Calculated properties

Compound  Symmetry  Method  Result
Li3Mg5PbSb3  R3m  DFT-HSE06  calculated minimum direct band gap 1.33 eV; calculated Eg^SOC 0.23 eV; calculated Eg^dir (with SOC) 0.87 eV
Ra3Ta2O8  R-3m  DFT-HSE06  calculated minimum direct band gap 5.82 eV; calculated Eg^SOC 5.69 eV; calculated Eg^dir (with SOC) 5.78 eV
CsKS  #62  r2SCAN+rVV10  calculated minimum direct band gap 3.10 eV
C₁₁H₁₀Cl₂N₂  #9  r2SCAN+rVV10  calculated minimum direct band gap 3.05 eV
CrWO4  Cmmm  r2SCAN+U  calculated minimum direct band gap 1.15 eV; calculated Eg^SOC 0.80 eV
Na4Sr3As4  Immm  DFT-HSE06  calculated minimum direct band gap 0.69 eV; calculated Eg^SOC 0.40 eV; calculated Eg^dir (with SOC) 0.61 eV
Br₄HMn  #2  DFT-HSE06  calculated minimum direct band gap 1.57 eV
RbYbCl3  P63/mmc  r2SCAN+rVV10  calculated minimum direct band gap 0.46 eV; calculated Eg^SOC 0.00 eV
AlBiIn₂S₆  #15  DFT-HSE06  calculated minimum direct band gap 2.36 eV; calculated Eg^SOC 1.86 eV; calculated Eg^dir (with SOC) 2.06 eV
AuICl6  P-1  DFT-HSE06  calculated minimum direct band gap 1.88 eV; calculated Eg^SOC 1.68 eV; calculated Eg^dir (with SOC) 1.93 eV
P₂Se  #12  r2SCAN+rVV10  calculated minimum direct band gap 0.75 eV
As₂F₁₆MgXe₂  #55  DFT-HSE06  calculated minimum direct band gap 5.19 eV; calculated Eg^SOC 4.97 eV; calculated Eg^dir (with SOC) 4.97 eV
C₇H₄CuNS₂  #82  DFT-HSE06  calculated minimum direct band gap 3.28 eV; calculated Eg^SOC 3.25 eV
C17H10ClF4N3  P-1  r2SCAN+rVV10  calculated minimum direct band gap 3.03 eV
C6H12F6N2OSi  P21  DFT-HSE06  calculated minimum direct band gap 5.87 eV; calculated Eg^SOC 5.85 eV
NiO₆PdPt₂  #65  DFT-HSE06  calculated minimum direct band gap 2.24 eV; calculated Eg^SOC 2.11 eV